compound; space group; case; method; result
MgCd4Se5; I-4m2; -; DFT-PBEsol; calculated band gap 0.81 eV
ZnIn2SnO6; P-6m2; -; DFT-PBEsol; formation energy from the elements -1.47 eV/atom
CsN2; I4/mmm; on the lattice of CsO2; DFT-PBEsol; "DOS near EF (about ±0.2 eV) 0.564 states/eV per atom; average vF 4.210 10⁵ m/s"
TiTaCoAl3; Amm2; +2.25% biaxial strain in the (010) plane; DFT (r2SCAN); atomic volume 15.0 Å3/atom